First-principles data

Formula  Space group  Case  Functional  Remark  Result
monoclinic HfO2  P21/c  interstitial B, net spin 0 μB at charge +3 and 1 μB at charge +2, in a metastable form at charge +3  HISS  one charge is never the lowest (negative U); the host also self-traps holes; such barriers missed their lab check, and real ones can be far lower  hole capture barrier Eb (classical, CCD, initial charge state q = +2) 1.01 eV
beta-silicon nitride  -  boron–hydrogen complex (B_Si–H_i), net spin moment: 1 μB for charge -1, 0 μB for charge -2, metastable defect configuration for charge -1  HSE06  it has rearranged away from the named sites; one charge is never the lowest (negative U); the pair isn't bound at some charges; the carrier changes its orbital on the way; from an extrapolated curve; such barriers missed their lab check, and real ones can be far lower  hole capture barrier Eb (classical, CCD, initial charge state q = -2) 0.53 eV
silicon  -  nitrogen-vacancy complex (NSi–VSi), M_tot = 0 μ_B at q = +1, M_tot = 1 μ_B at q = 0  HISS  the carrier changes its orbital on the way; from an extrapolated curve; such barriers missed their lab check, and real ones can be far lower  height of the crossing point above the initial-state minimum in the configuration coordinate diagram, electron capture at q = +1 1.12 eV
wurtzite GaN  P63mc  Ru on Ga's site, net spin 0 μB at charge +1 and 1 μB at charge 0  r²SCAN  such barriers missed their lab check, and real ones can be far lower  height of the crossing point above the initial-state minimum in the configuration coordinate diagram, electron capture at q = +1 0.02 eV; Marcus barrier for conduction-band electron capture by the +1 charge state 0.02 eV; hole capture barrier Eb (classical, CCD, initial charge state q = 0) 0.91 eV; Marcus barrier height for hole trapping at the defect with charge 0 0.87 eV
4H-SiC  P63mc  vacancy of C next to a vacancy of Si, on the hexagonal site of Si and the quasi-cubic site of C, net spin 2 μB at charge 0 and 1 μB at charge -1, in a metastable form at charge -1  DD-r2SCAN  the spin is unsure; from an extrapolated curve; such barriers missed their lab check, and real ones can be far lower  height of the crossing point above the initial-state minimum in the configuration coordinate diagram, electron capture at q = 0 0.53 eV
IGZO  P2/m, #10  vacancy–hydrogen complex (V_Ga–H_i), ordered cations, spin moment of 1 μB in the -1 charge state and 0 μB in the -2 charge state  HSE06  one charge is never the lowest (negative U); the carrier changes its orbital on the way; from an extrapolated curve; such barriers missed their lab check, and real ones can be far lower  hole capture barrier Eb (classical, CCD, initial charge state q = -2) 0.09 eV